Computed values

RPBE predicts that an As dangling bond (backed by one Al, one Ga and one In) near the interface of Al₂O₃ on As-terminated In₀.₅Ga₀.₅As(001) (1.0 Å into the In0.5Ga0.5As from interface 2, the lower As-terminated (001) face of In0.5Ga0.5As against Al2O3, total charge 0, reaction: As• + H2S → As-SH + H) (remark: one path at one site in one model; the released atom ends up bonded, not free; an end point may not be fully relaxed; more than one step, with one saddle converged; the path dips below its start; HSE06 and r2SCAN have different tops; not checked against measurements) has a forward barrier of 0.63 eV.
DFT-HSE06 predicts that near-interfacial V_O in a stack of nitrided SiO₂ on the polar basal planes of 4H-SiC (2.3 Å into the amorphous SiO2 from interface 1, the Si face, (0001), of 4H-SiC against nitrided SiO2, total charge 0, reaction: among the atoms of Si-Si + HF, a step that breaks Si-Si and F-H and forms Si-H, Si-H and Si-F) (remark: one path at one site in one model; a more direct path may be much lower; not checked against measurements) has a forward barrier of 1.55 eV and a reverse barrier of 1.35 eV.
HISS predicts that an O vacancy near the interface of GeO2 on Ge(001) (model 2) (1.5 Å into the Ge from interface 1, total charge 0, reaction: Ge-Ge + H2O → Ge-OH + H-Ge) (remark: one path at one site in one model; not checked against measurements) has a forward barrier of 2.30 eV.